Calculated properties

| Crystal | Space group | Case | Method | Remark | EA [eV] | lab value |
|---|---|---|---|---|---|---|
| SrAgBi | R-3m | (11-20) facet, 10.0 Å slab | DFT-HSE06 | doubtful | 3.4 | - |
| Cu₂SiSe₃ | Cc | (0 1 0) facet, 11.6 Å slab | DFT-PBEsol | - | 4.9 | - |
| Cu₂HgSiSeTe₃ | Cm | (0 1 0) facet, 4.3 Å slab | r2SCAN+SOC | doubtful: the cells may differ in a second way, such as a distortion that only some of them made, so their differences needn't come from the stated change | 4.4 | - |
| FrTlCl3 | Fm-3m | (110) surface, 15.6 Å film | DFT-r2SCAN | - | 4.8 | - |
| K3Cl2I | P-3m1 | (11-20) surface, 11.4 Å film | DFT-r2SCAN | - | 1.2 | - |
| ZnO (zinc oxide) | I4cm | (1 1 0) facet, 4.5 Å slab | DFT-PBEsol | - | 4.5 | ZnO (P63mc): electron affinity 4.5 eV |
| In₂SeS | P6₃mc | two-dimensional structure, 2-layer stack | r2SCAN+D3(BJ)-ATM+SOC | - | 4.4 | - |
| ZrTeS₄ | - | Br_S (next to 2 Te and 1 Zr) in a sheet, 1 of 48 replaced | HSE12s | doubtful: the cells may differ in a second way, such as a distortion that only some of them made, so their differences needn't come from the stated change | 4.7 | - |
| K2TlVSe4 | I-42m | (001) surface, 19.1 Å film | DFT-r2SCAN | - | 4.4 | - |
| SrNiO₃ (strontium nickelate) | P6₃mc | (10-10) facet, 9.3 Å slab | r2SCAN+rVV10 | - | 2.8 | - |
| ScSbS₃ | P2₁/m | two-dimensional structure, layer count 1 | r2SCAN+D3(BJ) | - | 4.7 | - |
| Cd₃Zn₃S₄Se₂ | C2 | (1 0 0) facet, 6.0 Å slab | DFT-r2SCAN | - | 3.7 | - |
| LiSrP | P6₃/mmc | (11-20) facet, 4.3 Å slab | DFT-PBEsol | - | 2.1 | - |
| pyrite-type lead dioxide | - | (1 1 0) facet, 7.6 Å slab | DFT (LDA) | - | 7.1 | - |
| Al₃PAs₂ | I-4m2 | (1 0 0) facet, 4.0 Å slab | DFT-PBEsol | - | 3.8 | - |
| TiS₂ (titanium disulfide) | - | two-dimensional structure | HSEsol | - | 5.5 | - |
| Na₃LiWO₅ | P-1 | (0 1 0) facet, 11.4 Å slab | DFT-PBEsol | - | 1.3 | - |
| Cd₂OSe | Cmc2₁ | (1 1 0) facet, 3.6 Å slab | DFT-PBEsol | - | 3.9 | - |
| Mg₃ZnO₄ | Imm2 | (1 0 0) facet, 3.5 Å slab | DFT-PBEsol | - | 2.9 | - |
| LuH2O2Cl | P21/m | (010) surface, 3.5 Å film | r2SCAN+D3(BJ)+SOC | - | 1.6 | - |
| ZrSnS₄ | Pmn2₁ | two-dimensional structure, layer count 1 | HLE17 | - | 7.5 | - |
| KInTe₂ | I4/mcm | (1 0 0) facet, 4.3 Å slab | PBEsol+D3 | - | 3.3 | - |
| Sc₂Te₃ (scandium(III) telluride) | C2/m | (0 1 0) facet, 12.2 Å slab | HSEsol | - | 4.1 | - |
| AlPSe3 | R3 | sheet, 1 layer | HSE06+D3(BJ) | doubtful | 3.5 | - |
| InSiS₃ | C2/m | two-dimensional structure, layer count 1 | PBEsol+D3(BJ) | - | 4.2 | - |
| KHBr₂ | P6₃/mmc | (11-20) facet, 5.1 Å slab | DFT-r2SCAN | - | 1.6 | - |
| WSSe | Pnnm | sheet, 1 layer | rev-vdW-DF2 | - | 3.8 | - |
| Rb2ZnAsH | P21/m | (010) surface, 8.4 Å film | DFT (LDA) | - | 1.6 | - |
| Hg₂SSe | I-42d | (1 1 0) facet, 6.4 Å slab | PBEsol+D3(BJ) | - | 4.7 | - |
| ScAlN₂ | P3m1 | (11-20) facet, 6.6 Å slab | mBEEF | - | 2.2 | - |
| PtSbAs | P2₁3 | (0 0 1) facet, 12.4 Å slab | DFT-HSE06 | - | 4.8 | - |
| Ca₃SeC₃ | P-6m2 | (11-20) facet, 8.1 Å slab | DFT-HSE06 | - | 2.0 | - |